Simulation summary

| Compound | System | Theory | Remark | Result |
|---|---|---|---|---|
| Cl-elimination step SiClOCH(CH₂N(CH₃)₂)(CH₃)(ad) → SiOCH(CH₂N(CH₃)₂)(CH₃)(ad) + Cl(ad) on the Ni/Si termination of NiSi(111) | - | rev-vdW-DF2 | not checked against measurements | reaction energy with each species adsorbed separately -0.72 eV |
| *Mo(PF) → *Mo + *PF on Mo(110) | - | optB88-vdW//rev-vdW-DF2 | this method puts whole depositions too far uphill | reaction energy with each species adsorbed separately -0.04 eV |
| surface reaction CH₂CO_ads → CH₂_ads + CO_ads over Ni(111) | - | rev-vdW-DF2 | not checked against measurements | reaction energy with each species adsorbed separately -0.88 eV |
| a-SiO₂ with an OH site density of 4.1 sites/nm² | reaction Mo(cht)(CO)3 → Mo(cht)(CO)2* + CO (Mo(cht)(CO)3 = tricarbonyl(cycloheptatriene)molybdenum), surface cell area 1.45 nm² | r²SCAN+rVV10 | not checked against measurements; one patch of a glass that a learned potential made; the slab has a lower form | ΔE, separated reactants → adsorbed products 0.58 eV; reaction energy from the separated reactants to the separated products 0.73 eV; by-product desorption energy 0.14 eV |
| reaction Ru(cyclo[CCHCHCHCHCH])* → Ru* + cyclo[CCHCHCHCHCH]* on Ru/Si-terminated CsCl-type RuSi(110) | - | RPBE//rev-vdW-DF2 | this method puts whole depositions too far uphill | reaction energy with each species adsorbed separately 0.76 eV |
| bare (100) face of TiN | reaction HfCp2Me2 → C12H15Hf* + H* (by C-H scission, with the H going to the surface's N; HfCp2Me2 = bis(cyclopentadienyl)dimethylhafnium), surface cell area 1.16 nm² | r²SCAN+rVV10 | not checked against measurements | ΔE, separated reactants → adsorbed products -0.28 eV |
| a-Al₂O₃ with an OH site density of 7.2 sites/nm² | reaction O-H* + Zr(NMe2)4 → O-Zr(NMe2)3* + HNMe2 (Zr(NMe2)4 = tetrakis(dimethylamido)zirconium), surface cell area 1.11 nm² | optB88-vdW//r²SCAN+rVV10 | not checked against measurements; one patch of a glass that a learned potential made; the slab has a lower form | ΔE, separated reactants → adsorbed products -2.98 eV; reaction energy from the separated reactants to the separated products -2.59 eV; by-product desorption energy 0.39 eV |
| surface reaction CHCCHC_ads → CCHC_ads + CH_ads over Ir(111) | - | optB88-vdW//rev-vdW-DF2 | not checked against measurements | reaction energy with each species adsorbed separately -0.01 eV |
| a-HfO₂ with an OH site density of 6.7 sites/nm² | reaction [C4H9S]* + Hf(NEtMe)4 → NEtMe* + [C4H9S]Hf(NEtMe)3 (Hf(NEtMe)4 = tetrakis(ethylmethylamido)hafnium) at a full inhibitor layer of butanethiol (bound by BuSH + OH* → C4H9S* + H2O; 3.3 per nm²), surface cell area 1.19 nm² | ωB97M-V//r²SCAN+rVV10 | not checked against measurements; one patch of a glass that a learned potential made | ΔE, separated reactants → adsorbed products -0.64 eV; reaction energy from the separated reactants to the separated products 0.19 eV |
| clean Si(001)-2×1 at an in-plane strain of −3.0% | reaction Si2H6(g) → SiH3* + SiH3* (dissociative adsorption; the two halves go to facing atoms of two dimer rows) at whichever two nearby dimer atoms give the lowest path (bare Si and bare Si), 2.22 nm² supercell | RPBE//r²SCAN+rVV10 | not checked against measurements; a state with two lone dangling bonds may have a lower, spin-polarized form | reaction energy ΔE, separated reactants → product -1.00 eV |
| elementary step CCCCC* → CCCC* + C* on CoSi₂(111) with Si termination | - | RPBE//rev-vdW-DF2 | not checked against measurements; the surface itself rearranges | reaction energy with each species adsorbed separately 1.22 eV |
| surface reaction Pt(CH₃)(CO)_ads → Pt(CH₃)_ads + CO_ads over Pt(111) | - | r²SCAN+rVV10//rev-vdW-DF2 | this method puts whole depositions too far uphill | reaction energy with each species adsorbed separately -0.04 eV |